First-principles data

Formula; Symmetry; Case; Functional; Remark; Ballistic conductance normalized to the clean-film value in the same crystallographic direction
NbAs (niobium arsenide); #109; suspended (100)-oriented film, 0.69 nm in thickness,, slab of 4 atomic layers, ordered Cl adlayer (2.4 atoms/nm²) on the top surface, 300 K, transport along [001]; RPBE on rescaled r2SCAN geometries; "not checked against measurements; a slightly lower magnetic state may exist; for the clean film: a slightly lower magnetic state may exist"; 0.666